Compound	Space group	System	Functional	Remark	Result
orthorhombic Be₂Te₇Cl₆	Pnnm, #58	oxygen substitutional on chlorine, site multiplicity 8, Wyckoff letter h, frac. coords 0.14 0.15 0.15	r2SCAN+rVV10 with HSE06 band edges	-	N_unpaired (q = +1) 0.00; N_unpaired (q = 0) 1; N_unpaired (q = -1) 0.00
In4Sn3O12	P1	In on Sn's site, site 1a at 0.26 0.08 0.54	r2SCAN with HSE06 band edges	-	acceptor level (0/−1) above E_v 0.93 eV; acceptor level (0/−1) below E_c 1.81 eV
hexagonal Nb₃S₄	P6₃/m, #176	(101̄0) surface, top layer Nb, then S	r2SCAN meta-GGA	-	work function 3.59 eV
stannite silver zinc tin sulfide	-	zinc-on-silver antisite	r2SCAN with HSE06 band edges	further charges may be stable	N_unpaired (q = +1) 0.00; N_unpaired (q = 0) 1
Ba2MnTeO6	Fm-3m	(111) surface, ending in half a plane of Mn over BaO3, from the bulk band edges	r2SCAN+U	-	ionization potential (IP) 3.42 eV
Mg2HgZn2Se5	I-4m2	neutral Hg vacancy, Hg-rich	r2SCAN+rVV10	-	formation enthalpy 2.32 eV
monoclinic MnSnS₄	P2/m, #10	-	HSE06 hybrid DFT	-	calculated E_g (1L) 1.40 eV
Ca₄BiAsO	I4/mmm, #139	configurationally random alloy	HSE06 hybrid DFT	-	calculated band gap including spin-orbit coupling 1.27 eV; calculated E_g^dir 1.90 eV; calculated band gap bowing parameter 0.14 eV; E_g bowing b including spin-orbit effects 0.43 eV
4H-silicon carbide	P6₃mc, #186	zirconium substitutional on silicon, 2a position (0, 0, 0), optimal growth conditions for forming this defect	r2SCAN with HSE06 band edges	-	formation energy (charge 0, Fermi level at VBM) 3.26 eV; formation energy (charge -1, Fermi level at VBM) 6.83 eV
monoclinic InAl₂As₃	Cc, #9	native aluminum interstitial	r2SCAN+rVV10 with HSE06 band edges	further charges may be stable	ZPL energy for electron capture by the +3 charge state 1.18 eV; reorganization energy for electron capture by the q = +3 defect 0.09 eV; free-to-bound emission peak (radiative electron capture, initial q = +3) 1.08 eV; 300 K emission peak width (FWHM) for capture of a CBM electron by the +3 charge state 0.16 eV
orthorhombic Na₂Pd₃O₄	Immm, #71	(011) surface, top layer a half-occupied layer of Pd, then O	r2SCAN meta-GGA	-	work function 4.25 eV
tetragonal MgGa₂SiAs₄	I4̄2m, #121	interstitial hydrogen atom, at the allowed chemical potentials that minimize its formation energy	r2SCAN with HSE06 band edges	-	formation energy (charge +1, Fermi level at VBM) 1.05 eV; formation energy (charge 0, Fermi level at VBM) 2.49 eV; formation energy (charge -1, Fermi level at VBM) 2.82 eV
monoclinic Rb₂Hg₂SnTe₄	C2/m, #12	barium substitutional on rubidium, at the allowed chemical potentials that minimize its formation energy	r2SCAN+rVV10 with HSE06 band edges	-	formation energy (charge +1, Fermi level at VBM) 0.07 eV; formation energy (charge 0, Fermi level at VBM) 0.81 eV
tetragonal SrTiO3	I4/mcm	Sr vacancy	HSE06 hybrid DFT	sensitive to the host's soft mode; the perfect host can distort, which the reference lacks; the host may rearrange around v_Sr(0)	transition level (0/−2) above E_v 0.59 eV; transition level (0/−2) below E_c 2.80 eV
tetragonal Pd₅AgP	P4/mmm, #123	(101) surface, top layer a half-occupied layer of Pd, then Pd and Pd	r2SCAN meta-GGA	-	work function 4.55 eV
monoclinic BaP₂	P2₁/c, #14	(101̄) surface, top layer Ba, then Ba and P and, on the other side, top layer Ba, then P	r2SCAN+rVV10	-	surface energy averaged over both terminations 0.74 J m-2; tensile surface stress averaged over both faces and all in-plane directions 0.8 N/m